First-principles data

We ran r2SCAN+rVV10 on K3Al2Bi3 (space group Cmcm, no. 63) and found that its field gradient Vzz (Al) is -1.91 ×10²¹ V/m², its field gradient's asymmetry (Al) is 0.51, its quadrupole coupling size (Al) is 6.79 MHz and its highest NQR line (Al) is 1.94 MHz.
When In2ClF (space group P21/m, no. 11) is calculated with HSE06, the calculated band gap is 0.42 eV.
We ran r2SCAN on Ni2CuGa (space group P4/mmm, no. 123) and found that its unscreened plasma energy of free electrons is 4.18 eV, its least unscreened plasma energy over polarisations is 3.57 eV, its lowest plasmon is 16.98 eV, its plasmonic quality −ε1/ε2 at 633 nm is 0.45, its sunlight absorbed by an opaque piece is 36 % and its daylight through a 10 nm film is 28 %.
When Sr3CaMn2FeO10 (space group I4mm, no. 107) is calculated with r2SCAN+U, the resistivity times mean free path along worst axis is 557 ×10⁻¹⁶ Ω m² and the spin polarisation of current is 100 %.